In experiments on unstrained VLaO3 (phase not stated), the ordered moment is 1.31 μB (for V, 4.2 K). Calculations on VLaO$_3$ [R$\bar{3}$c] (on the lattice of LaNiO3) with PBEsol+U yield an electronic density of states near the Fermi level (within about 0.2 eV) of 0.523 states/eV per atom, a spin polarization near the Fermi level of 100 % and a max. atomic spin moment m$_s$ of 1.820 μB.